Computed values

| Crystal | Case | Method | Remark | Coverage-induced shift of the transition-state energy from its clean-surface value, both relative to the gas phase [eV] |
|---|---|---|---|---|
| reaction Rh(CH2CHCH)* → Rh* + CH2CHCH* on Al/Rh-terminated RhAl(110) precovered with 11.9 Al per nm² | supercell area of 1.01 nm² | RPBE//rev-vdW-DF2 | the saddle has no imaginary mode on a rigid slab; the surface itself rearranges; it binds differently on the clean surface | -2.97 |